Computed values

Formula	Symmetry	System	Functional	Remark	Result
tetragonal Se2Zr3	I4/mmm	-	vdW-DF2	-	density of states within about 0.4 eV of the Fermi energy 0.590 states/eV per atom
tetragonal NbRu3Si2	P4/mmm	-	r2SCAN meta-GGA	-	a 2.914 Å; unit cell dimension c 9.499 Å
NaLaS2O8	P-1	Sr substituting for La, 1 in 4	HISS	-	computed largest Eg near the Fermi energy 8.269 eV; computed energy gap between occupied and unoccupied states 0.048 eV; net spin magnetic moment per cell 1 μ_B; maximum site-projected spin moment 0.125 μ_B
tetragonal PdSn3Sr	I4mm	barium incorporated on the strontium sublattice, 1/5 substitution	DFT (PBEsol)	-	ΔE_sub -0.4 eV
monoclinic Ag2Br4Pb	C2/m	-	HISS+SOC	-	computed largest Eg near the Fermi energy 3.385 eV; computed energy gap between occupied and unoccupied states 3.385 eV
tetragonal Au4InSb2Sn	I4/mmm	(100) slab, 11.3-Å-thick slab	optB88-vdW	doubtful	density of states within about 0.2 eV of the Fermi energy 0.431 states/eV per atom
tetragonal AlMo2Ti3	P4/mmm	(101) slab, 12.1-Å-thick slab	optB88-vdW	-	vacuum work function 3.2 eV
Pt5S4Se3Te3	P3m1	neutral Te vacancy (site 2 of 3), 45-atom cell, from the pure elements	rVV10	-	defect formation energy 1.6 eV
hexagonal AsC2SiTi4	P-6m2	neutral interstitial silicon, supercell size: 32 atoms	DFT (PBEsol)	-	density of states within about 0.4 eV of the Fermi energy 0.467 states/eV per atom
rhombohedral CMgTi2	R-3m	(11-20) slab, 9.2-Å-thick slab	r2SCAN meta-GGA	-	mean nearest-neighbour distance 2.296 Å; vertical distance between the film's topmost and bottommost nuclei 7.643 Å; shortest nearest-neighbor distance 1.960 Å
monoclinic CrO6Pd2	C2/m	isolated sheet, 2L	HISS	-	maximum site-projected spin moment 1.836 μ_B
cubic BaO12W4	Im-3m	neutral vacant oxygen site, supercell size: 34 atoms	r2SCAN+SOC	-	density of states within about 0.4 eV of the Fermi energy 0.242 states/eV per atom
trigonal Ag2Al2Cu3	P3m1	-	DFT-LDA	-	density of states within about 0.4 eV of the Fermi energy 0.247 states/eV per atom
triclinic cadmium pyroborate (Cd2B2O5)	P-1	mercury incorporated on the boron sublattice (site 1 of 2), 1/8 substitution	r2SCAN meta-GGA	-	net spin magnetic moment per cell 1 μ_B; maximum site-projected spin moment 0.404 μ_B
triclinic Pb7STe6	P-1	sodium incorporated on the lead sublattice (site 4 of 4), 1/14 substitution	rev-vdW-DF2	doubtful: it includes the strain energy of another functional's geometry	ΔE_sub -0.3 eV
Zr6PtPd	Pm-3	neutral Zr-on-Pd antisite, 32-atom cell, from the pure elements	DFT (PBEsol)	-	defect formation energy 1.8 eV
BaCu3O4	Cmmm	Li substituting for Cu (site 1 of 2), 16.7% Li	mBEEF	-	computed largest Eg near the Fermi energy 0.561 eV; computed energy gap between occupied and unoccupied states 0.000 eV
FeCu2Al4	R-3m	(0001) surface, 19.7 Å film	r2SCAN meta-GGA	doubtful	specific surface energy 1.3 J m⁻²
rhombohedral Ba4BrHN2	R-3m	neutral vacant barium site (3-fold site), 32 atoms per supercell, pure elements as reference	r2SCAN meta-GGA	-	defect formation energy 3.9 eV
AlB2Cr2 MAB phase	-	vanadium incorporated on the chromium sublattice, V doping level: 25%	r2SCAN meta-GGA	-	density of states within about 0.4 eV of the Fermi energy 0.660 states/eV per atom
monoclinic C3Nb5Se6Ta	Cm	-	r2SCAN+D3(BJ)	-	average distance between Nb and its 3 nearest neighbours 2.244 Å; average distance between Ta and its 3 nearest neighbours 2.223 Å
tetragonal Al2Ni3Zn	P4/mmm	lead incorporated on the aluminum sublattice, 1/8 substitution	DFT (PBEsol)	-	ΔE_sub 2.9 eV
rhombohedral AlGa2Rh4Y	R-3m	neutral vacant rhodium site (11-fold site), supercell size: 32 atoms	DFT (PBEsol)	-	density of states within about 0.4 eV of the Fermi energy 0.328 states/eV per atom
tetragonal AgAu2Mn	I-4m2	(100) slab, 6.0-Å-thick slab	HSE06 hybrid DFT	doubtful: it includes the strain energy of another functional's geometry	specific surface energy 1.1 J m⁻²
MgSc2MoO6	R3	neutral Sc interstitial, 40-atom cell	HSE06 hybrid DFT	-	computed largest Eg near the Fermi energy 1.707 eV; computed energy gap between occupied and unoccupied states 0.585 eV; net spin magnetic moment per cell 9 μ_B; maximum site-projected spin moment 1.821 μ_B
Ni3S2	R32	(0001) surface, 4.7 Å film	DFT-LDA	doubtful: it includes the strain energy of another functional's geometry	specific surface energy 1.8 J m⁻²
orthorhombic Ag6Ca3SiSn5	Fmm2	-	r2SCAN meta-GGA	-	density 6.507 g/cc; mean nearest-neighbour distance 2.808 Å; a 6.372 Å; b 19.25 Å; unit cell dimension c 11.56 Å; average distance between Si and its 5 nearest neighbours 2.570 Å
monoclinic AlGa3Pt2Si2Sr2	C2	-	r2SCAN meta-GGA	-	density of states within about 0.4 eV of the Fermi energy 0.370 states/eV per atom; SrPtAl2Si–SrPtGa2Si mixing energy (I4mm endmembers as reference) 4.718 meV atom⁻¹
tetragonal Nb5Ru	P4/mmm	neutral vacant ruthenium site, supercell size: 24 atoms	r2SCAN meta-GGA	-	mean outward NN displacement Δr around the defect -0.038 Å; maximum atomic displacement in the host lattice 0.040 Å
tetragonal InPdTiZr	P4mm	(110) slab, 10.6-Å-thick slab	MGGAC	-	density of states within about 0.2 eV of the Fermi energy 0.868 states/eV per atom
tetragonal BaCu2P2	P4/nmm	-	vdW-DF-cx	doubtful: it includes the strain energy of another functional's geometry	formation energy from the elements -0.6 eV per atom
rutile TiO2	P42/mnm	Y substituting for Ti, 1 in 8	SevenNet-0+D3(BJ) (machine-learned potential)	doubtful	ΔE_sub 0.9 eV